First-principles data

We ran GGA-PBEsol on hexagonal ordered Si₀.₅Ge₀.₅ (P6₃/mmc, No. 194) and found that its density of states within about 0.2 eV of the Fermi energy is 0.367 states/eV per atom, its avg. Fermi velocity vF is 11.01 10⁵ m/s and its relative total energy (P6̄m2 phase taken as zero) is 242.1 meV atom⁻¹.
We ran r²SCAN on B1 indium mononitride (ε_[001] = +1.5%, uniaxial) and found that its E_strained − E_unstrained is 1.657 meV atom⁻¹ and its uniaxial stress (tension positive) is 2.916 GPa.
When rhombohedral PdAu (R3̄m, No. 166) (+1.2% equibiaxial strain in (101̄0)) is calculated with TPSS, the density of states within about 0.2 eV of the Fermi energy is 0.622 states/eV per atom and the avg. Fermi velocity vF is 5.250 10⁵ m/s.
When tetragonal LaTaO₄ (lanthanum orthotantalate) (I4̄m2, No. 119) is calculated with r²SCAN, the calculated energy gap is 2.70 eV.
When Hf3TiN4 (R-3m) is calculated with DFT-LDA, the density of states within about 0.2 eV of the Fermi energy is 0.324 states/eV per atom.
We ran DFT-LDA on trigonal ordered In₀.₅Ga₀.₅N (P3m1, No. 156) (applied [0001]–[11̄00] shear of +1.2%) and found that its lowest optical phonon frequency at Γ (imaginary shown as negative) is 106.0 cm⁻¹.
When TaNb3Se6 (Pm) is calculated with GGA-PBEsol, the min. Nb–1NN distance is 2.508 Å and the distance from niobium to the furthest atom in its first coordination sphere is 2.955 Å.
We ran DFT-LDA on K2PO3F (Pnma) and found that its calculated Eg^dir is 4.420 eV.